DFT results

AgSnBi [I4mm] by DFT (LDA) (remark: doubtful) → average band velocity magnitude at E$_{F}$ 8.106 10⁵ m/s
SrCu intermetallic [R$\bar{3}$m, rhombohedral] by BEEF-vdW (remark: doubtful) → average band velocity magnitude at E$_{F}$ 4.375 10⁵ m/s
Hf$_{2}$ZnIn intermetallic [P4/mmm, tetragonal] by r2SCAN+SOC (remark: doubtful) → average band velocity magnitude at E$_{F}$ 3.024 10⁵ m/s
CsCl-type CaPd by DFT-HSE06 (remark: doubtful) → average band velocity magnitude at E$_{F}$ 8.803 10⁵ m/s
Sc2RuIn [P4/mmm] by v2-sregTM (remark: doubtful) → average band velocity magnitude at E$_{F}$ 5.573 10⁵ m/s
BaSr2Zn [P4mm] by DFT-PBEsol (remark: doubtful) → average band velocity magnitude at E$_{F}$ 2.873 10⁵ m/s
RuPtNi2 [P4/mmm] by WC (remark: doubtful) → average band velocity magnitude at E$_{F}$ 2.932 10⁵ m/s